compound & space group & system & method & work function [eV] \\
\hline
TaFeSi & Pnma, orthorhombic & (101)-oriented surface & r2SCAN meta-GGA & 4.3 \\
BaMg₆Si₂ & C2/m, monoclinic & (101̄)-oriented surface & r2SCAN meta-GGA & 3.2 \\